{"compound": "monoclinic ZrO2", "space_group": "P2_1/c", "system": "Ni(Zr), charge +2, spin 1, about C1 symmetry, nucleus: Ni with 6 O at 1.84 to 2.00 Å, part of the defect, 1.92 Å from the atom with the most spin", "method": "HSE06", "remark": "transition-metal guests' couplings missed their lab check; a lower, rearranged state exists; much of the isotropic part may be the PAW potential's error; the orbital term is left out, and may be large", "isotropic ⁶¹Ni hyperfine coupling a [MHz]": 9.30}
{"compound": "O interstitial near the o-Hf0.5Zr0.5O2(100)/a-SiO2 interface", "system": "host a-SiO2, depth from interface 1: 4.4 Å, bonded neighbors: 2 Si at q = 0, 2 Si at q = -2", "method": "HSE06", "remark": "one site in one model; the defect moves or rebonds away from this site", "net spin moment (charge state 0) [μB]": 0.00, "length of the O atom's shortest bond, to Si (charge state 0) [Å]": 1.617, "intrinsic atomic orbital (IAO) charge of the O atom (charge state 0) [e]": -0.92}
{"compound": "In-Ga-Zn oxide (amorphous, 3:1:1 metal atomic ratio)", "system": "O atom (bonded to 3 In; to 4 In without the defect; 1.90 Å from the defect) at interstitial H (charge -1; as a hydroxyl; nearest metals In at 2.4 Å, In at 2.7 Å, In at 2.7 Å, In at 3.0 Å and Ga at 3.2 Å)", "method": "r2SCAN", "remark": "not checked against measurements; a learned potential made the glass; the structure isn't a minimum in HSE06; it may ionize in a larger cell; metals trap two of the electrons, and in HSE06 such forms are almost never as stable as charge +1; without the cell's charged background, about 0.2 eV higher per unit of positive charge; with the core hole its sign may differ", "initial-state O 1s binding-energy shift (relative to its element's mean in the defect-free film) [eV]": -0.21, "initial-state O 1s binding-energy shift (relative to the same atom without the defect) [eV]": -0.30}
{"compound": "a-In-Ga-O (cation ratio In:Ga = 1:5)", "system": "O atom (of a hydroxyl; neighbours Ga at 1.94 Å (which has 5 O), Ga at 2.02 Å (5 O); H at 0.974 Å; 0.97 Å from the defect) at interstitial H (charge +1; as a hydroxyl; nearest metals Ga at 2.4 Å, Ga at 2.5 Å, Ga at 2.9 Å, In at 3.0 Å and Ga at 3.1 Å), 1 eV line broadening, absolute energy scale set by the measured peak of ZnO", "method": "r²SCAN with half a core hole", "remark": "such values missed their lab check; a learned potential made the glass; includes a lasting rearrangement of the glass", "onset of the O K-edge absorption (where the cross-section reaches 0.25 Mb) [eV]": 534.22, "centroid of the O K-edge absorption (over 528 to 548 eV) [eV]": 540.34, "peak energy of the O K-edge absorption (1st of 3 peaks) [eV]": 536.0, "peak energy of the O K-edge absorption (2nd of 3 peaks) [eV]": 539.6, "peak energy of the O K-edge absorption (3rd of 3 peaks) [eV]": 543.2}
{"compound": "beta-Ga2O3", "system": "Mg(Ga)-Mg(Ga) pair, charge 0, spin 1, on the Ga site with 4 O at a mean 1.84 Å and the Ga site with 6 O at a mean 2.00 Å, about C1 symmetry, nucleus: Mg with 6 O at 2.01 to 2.13 Å, part of the defect, 2.08 Å from the atom with the most spin", "method": "DD-PBE0 on HSE06 geometries", "remark": "the isotropic part lacks core polarization", "isotropic ²⁵Mg hyperfine coupling a [MHz]": 1.09, "axial ²⁵Mg hyperfine coupling b (A∥ = a + 2b) [MHz]": -0.14}
{"compound": "reaction MoCp2Cl2* → Mo(cyclo[CCHCHCHCH])CpCl2* + H* on Mo(110) precovered with 3.4 C2H5 per nm²", "system": "lateral cell area: 1.75 nm²", "method": "rev-vdW-DF2", "remark": "further bonds break past the saddle", "C-H distance in the transition state (breaking bond) [Å]": 1.36, "magnitude of the transition state's imaginary frequency (rigid slab) [cm-1]": 634, "net Bader charge on the adsorbate in the transition state [e]": -1.80, "zero-point correction to the forward barrier [eV]": -0.13}
{"compound": "BSG dielectric containing four boron atoms per 15 silicon atoms (represented by Si30B8O72)", "system": "reaction B-O + H2 → B-H + H-O of one molecule with one B-O bond, initial state with the molecule next to a single representative bond, d(B–O) = 1.36 Å, ∠B–O–Si = 125°, attacked B bonded to 3 O, leaving O to 1 B + 1 Si", "method": "r²SCAN+rVV10", "remark": "the glass is a bond-switching model", "Bader charge of the attacked B [e]": 2.42, "Bader charge of the leaving O [e]": -1.61, "Bader charge of the molecule's attacking H [e]": 0.00, "Bader charge of the transferred H [e]": 0.00}
{"compound": "HF2⁻-induced splitting of the Y–O bond in a water-solvated yttrium silicate cluster (Y(OH)2(H2O)-OSi(OH)3)", "system": "3 extra explicit H2O, [etchant] = 1 M, incoming ligand coordinates to the metal first", "method": "PBE0-D3(BJ)/SMD//B3LYP-D4", "remark": "this method missed its lab check; the change with temperature is unreliable; the metal has fewer neighbors than in many solids, so may react far more easily than its film; the metal may hold too few waters; ωB97M-V's barriers on metals are below measured ones; forms with a further bridge, which can be much lower, were left out", "log10 of the Eyring rate per bond in s⁻¹ (80 °C, 1 mol/L of etchant)": 7.9}
{"compound": "Ru substituting for Si at the coincidence interface of C54 TiSi2(001) with bcc Ta(110)", "system": "one solute atom per 1.18 nm², matched at 6:15 surface cells, rotated by 10.7°, Ta strained by 1.6% and 0.2%, with a the shortest axis and c the longest", "method": "RPBE", "remark": "the same calculation in r2SCAN missed its lab check; an idealized interface, with no sites tried inside the Ta; the conductor would break within itself first", "Rice-Wang change in the work of separation per solute atom (negative if embrittling) (solute on the Ta fracture surface) [eV]": 0.92}
{"compound": "an extra In atom in amorphous Zn2SiO4", "system": "Fermi level at mid-gap", "method": "DD-PBE0 on r²SCAN geometries", "remark": "not checked against measurements; a learned potential made the glass", "most stable charge state [e]": 3}
{"compound": "isolated Al adatom on free-standing single-layer antimonene (β phase)", "method": "r²SCAN+rVV10", "remark": "depends on the cell's size; not checked against measurements", "binding energy of the free neutral atom to the sheet (positive if bound) [eV]": 2.44}
{"compound": "elementary step SiF3N(CH3)2* → N(CH3)2* + SiF3* over Si/Ti-terminated C54-TiSi2(131) with lattice axes ordered a < b < c", "method": "r²SCAN+rVV10//rev-vdW-DF2", "remark": "not checked against measurements", "reaction energy (each species adsorbed separately) [eV]": -0.75}
{"compound": "bare amorphous InGaZnO4", "system": "one impact of a neutral 35 eV Ar atom, incident along the normal, aimed at a point 0.1 Å from the middle of the widest gap between the top atoms, on a line that passes 1.13 Å from O 1.8 Å below the top and 1.83 Å from Zn 2.4 Å below the top, slab at 0 K, depths below the host's highest atom, negative above it", "method": "r²SCAN molecular dynamics", "remark": "one trajectory, not a mean; a learned potential made the glass", "kinetic energy of the projectile (at 35.4 fs) [eV]": 16.06, "kinetic energy of the projectile (at 42.7 fs) [eV]": 16.18, "kinetic energy of the projectile (at 65.2 fs) [eV]": 1.21, "kinetic energy of the projectile (at 83.4 fs) [eV]": 2.88, "kinetic energy of the projectile (at 181.5 fs) [eV]": 0.69, "kinetic energy of the projectile (at 261.7 fs) [eV]": 1.80}
{"compound": "tetragonal (P42/nmc) ZrO2 co-doped with La on 6.25% and Sc on 6.25% of the cation sites, with compensating vacancies on 3.12% of the O sites", "system": "relaxed lattice parameters and positions (zero stress), one Zr28La2Sc2O62 SQS, no configurational averaging", "method": "r²SCAN+rVV10", "remark": "the tetragonal cell is distorted, and is tetragonal only on average", "density [g/cm³]": 5.976}
{"compound": "the reaction CH3CH(CH3)OH* → CH3CH(CH3)O* + H* on Ir(111) precovered with 3.1 acac per nm²", "system": "1.61 nm² cell, acac: acetylacetonate", "method": "harmonic transition-state theory on RPBE//rev-vdW-DF2", "remark": "the layer has a lower arrangement that the search missed; the search may have missed a lower arrangement of the layer; may be too fast, as any rise to the separated fragments isn't counted; the reactant is unbound in this method, so this means little", "log10 of the forward rate constant in s⁻¹ (200 °C)": 2.0, "log10 of the forward rate constant in s⁻¹ (300 °C)": 3.8, "log10 of the forward rate constant in s⁻¹ (400 °C)": 5.1}
{"compound": "clean InAs(110)", "system": "reaction Ga (adatom) + In (top layer) → Ga (top layer) + In (adatom) (incorporation of an adatom), 1.57 nm² cell", "method": "r²SCAN+rVV10", "mean length of the Ga atom's bonds to the host (as an adatom) [Å]": 2.81, "mean length of the Ga atom's bonds to the host (in the top layer) [Å]": 2.42}
{"compound": "monoclinic HfO2", "space_group": "P2_1/c", "system": "Y(Hf)-Ta(Hf) pair, charge -1, spin 1/2, about C1 symmetry, nucleus: Hf with 7 O at 2.04 to 2.24 Å, 3.41 Å from the atom with the most spin", "method": "DD-PBE0 on HSE06 geometries", "net spin on the atom (in its Voronoi cell) [electrons]": 0.009}
{"compound": "the reaction HI* → H* + I* on Al/Co-terminated CoAl(110) precovered with 3.3 I per nm²", "system": "0.91 nm² cell", "method": "RPBE//rev-vdW-DF2", "remark": "the saddle is mainly another motion than the bond's breaking", "activation barrier from the adsorbed reactant [eV]": 0.02, "reverse activation barrier from the separately adsorbed products [eV]": 2.40}
{"compound": "pristine Ta(110)", "system": "ordered monolayer of the amine C4H11N (R-NH2 → RNH2*, R = butyl), coverage 3.72 molecules nm⁻², 2 per surface cell", "method": "optB88-vdW on rev-vdW-DF2 geometries", "remark": "not checked against measurements", "reaction energy per molecule (from the uncoated surface and the gas, negative if favourable) [eV]": -1.40}
{"compound": "zinc-blende InP", "space_group": "F-43m", "system": "In on P's site, charge 0, spin 1, about C3v symmetry, nucleus: In with 4 P at 2.55 to 2.56 Å, 6.48 Å from the atom with the most spin, mean of 6 alike", "method": "PBEsol on HSE06 geometries", "remark": "the isotropic part lacks core polarization", "isotropic ¹¹⁵In hyperfine coupling a [MHz]": 30.6, "axial ¹¹⁵In hyperfine coupling b (A∥ = a + 2b) [MHz]": 3.79}
{"compound": "a-In-Ga-O (cation ratio In:Ga = 1:2)", "system": "In atom (neighbours O at 2.10, 2.11, 2.12, 2.13, 2.21 and 2.40 Å; nearest metal Ga at 3.13 Å; 4.81 Å from the defect) at an O vacancy (charge +1; the missing O was bonded to 1 In and 2 Ga; nearest metals Ga at 1.6 Å, In at 1.8 Å, Ga at 2.6 Å, Ga at 3.3 Å and In at 3.4 Å)", "method": "LAK on r²SCAN geometries", "remark": "not checked against measurements; a learned potential made the glass; the isotropic part lacks core polarization; this form is never the stable one in HSE06", "isotropic ¹¹⁵In hyperfine coupling [MHz]": 56.0, "principal ¹¹⁵In hyperfine value (smallest in size) [MHz]": 52.7, "principal ¹¹⁵In hyperfine value (middle in size) [MHz]": 53.0, "principal ¹¹⁵In hyperfine value (largest in size) [MHz]": 62.3}
{"compound": "α-cristobalite SiO2(101) with 4.9 single silanols per nm²", "system": "reaction O-H* + SnMe4 → O-SnMe3* + CH4 (first ligand exchange), 1.63 nm² cell", "method": "rev-vdW-DF2//r²SCAN+rVV10", "remark": "r2SCAN+rVV10 missed its lab check on barriers", "activation barrier (from the adsorbed state) [eV]": 1.05, "transition-state energy (relative to the separated reactants) [eV]": 0.62, "reverse barrier (from the adsorbed products) [eV]": 1.98, "overall barrier (largest rise from any state to a later one, desorption included) [eV]": 1.05}
{"compound": "pre-reaction complex of the gas-phase silylation GaF3 + Si2Cl6 → Ga(SiCl3)F2 + SiCl3F", "system": "spin multiplicity 1", "method": "PBE0-D3(BJ)//ωB97X-D3(BJ)", "remark": "not checked against measurements", "enthalpy at 298 K relative to the separated reactants [kJ/mol]": -45.3}
{"compound": "H-covered GaN(10-10) at a coverage of 18.3 H atoms/nm², starting from the clean surface", "system": "A = 0.99 nm² per surface cell", "method": "rev-vdW-DF2//r²SCAN+rVV10", "remark": "a rebuilt layer, which a real surface needn't reach", "shift of the vacuum level from the unmodified surface (against the potential deep in the slab) [eV]": 0.48}
{"compound": "wurtzite AlN", "space_group": "P63mc", "system": "Tc on Al's site, charge +1, spin 1/2, about Cs symmetry, nucleus: Al with 4 N at 1.87 to 1.91 Å, 3.16 Å from the atom with the most spin, mean of 2 alike", "method": "HSE06", "remark": "the isotropic part lacks core polarization", "principal ²⁷Al hyperfine value (smallest in size) [MHz]": 13.6, "principal ²⁷Al hyperfine value (middle in size) [MHz]": 14.0, "principal ²⁷Al hyperfine value (largest in size) [MHz]": 19.0}
{"compound": "hexagonal MoTe2", "system": "I(Te)", "method": "r²SCAN+rVV10 with HSE06 band edges", "remark": "this method missed its lab check on levels", "zero phonon line (hole capture at charge 0) [eV]": 1.01, "relaxation energy (hole capture at charge 0) [eV]": 0.18, "mean phonon energy (hole capture at charge 0) [meV]": 19, "lower bound on the Huang Rhys factor (hole capture at charge 0)": 9.4, "classical barrier to nonradiative capture (hole capture at charge 0) [eV]": 0.95, "emission width at 300 K (hole capture at charge 0) [eV]": 0.23}
{"compound": "antiferrodistortive TiSrO3", "system": "Cu(Ti), net spin moment: 2 μB for charge -1, 1 μB for charge -2", "method": "HISS", "remark": "the carrier changes its orbital on the way; depends on the cell's size; may include a distortion of the host itself; such barriers missed their lab check, and real ones can be far lower", "Marcus capture barrier (electron capture at charge -1) [eV]": 0.59, "classical capture barrier from the configuration-coordinate curves (hole capture at charge -2) [eV]": 0.03, "Marcus capture barrier (hole capture at charge -2) [eV]": 0.02}
{"compound": "AlI adsorbed on the Al-terminated Al3Ta(110) surface precovered with 17.2 Al atoms/nm²", "system": "lateral cell area: 1.4 nm²", "method": "rev-vdW-DF2", "remark": "this method missed its lab check on clean surfaces", "adsorption energy (negative if bound) [eV]": -1.75}
{"compound": "rhombohedral LaAlO3", "space_group": "R-3c", "system": "interstitial H, net spin 1 μB at charge 0 and 0 μB at charge -1", "method": "DD-r²SCAN", "remark": "one charge is never the lowest (negative U); one vibration describes it poorly; such values missed their lab check", "Huang Rhys factor (charge 0, from the geometry of charge -1)": 27, "effective phonon energy (charge 0, along the 0/-1 configuration coordinate) [meV]": 48, "Huang Rhys factor (charge -1, from the geometry of charge 0)": 42, "effective phonon energy (charge -1, along the 0/-1 configuration coordinate) [meV]": 47, "emission width at 0 K (hole capture at charge -1) [eV]": 0.48}
{"compound": "Ni(N,N'-diisopropylacetamidinate)2* → Ni(CH3CH(CH2)NC(CH3)NCH(CH3)CH3)(N,N'-diisopropylacetamidinate)* + H* on Al/Ni-terminated NiAl(110) precovered with 2.4 CH3 per nm²", "system": "1.64 nm² cell, iPr-amd: N,N'-diisopropylacetamidinate", "method": "r²SCAN+rVV10//rev-vdW-DF2", "remark": "the same calculation in rev-vdW-DF2 missed its lab check on clean surfaces' barriers; the clean surface was searched harder than the layer; DFT didn't follow the whole path; it binds differently on the clean surface", "energy of the transition state less that on the clean surface, both relative to the gas [eV]": -0.02}
{"compound": "a (101) superlattice of rutile TiO2 and GeO2", "system": "3 and 1 cation planes in turn, stress-free, space group P21/c, the ideal rutile cell's axes", "method": "LDA", "remark": "not checked against measurements", "lattice constant a [Å]": 4.507, "lattice constant b [Å]": 4.502, "lattice constant c [Å]": 2.920, "volume per formula unit [Å³]": 29.63, "largest deviation of a cell angle from 90° [degrees]": 0.1}
{"compound": "amorphous Si2N2O (NH2: 1.7 nm⁻², OH: 3.4 nm⁻², NH: 3.4 nm⁻²)", "system": "O atom (bonded to N of the surface) of reacted O2 (split into O (on N) and O (on Si)), adsorbate coverage of 0.85 per nm²", "method": "r²SCAN on r²SCAN+rVV10 geometries", "remark": "one small patch, and a learned potential made the glass; the surface is metastable, as it has a lower form; other products may be lower; less sure, as electrons probably drifted into a level that the hole pulls down", "Bader charge of O (with the core hole, counting its charge) [e]": -0.27, "adsorbate's gain of Bader electrons with the core hole (which overstates the charge transfer)": 0.83}